{"compound": "bare β-Si3N4(0001)", "system": "N atom (bonded to 2 C and Si, and to Si of the surface; one of 2 alike) of intact adsorbed SiH(NMe2)3, coverage 0.67 per nm²", "method": "PBEsol ΔSCF on r2SCAN+rVV10 geometries", "remark": "not checked against measurements; the surface is metastable, as it has a lower form; at best metastable, as a reacted form is lower", "N 1s CLS (ref.: N bonded to 2 C and Si in SiH(NMe2)3 gas) [eV]": 2.00}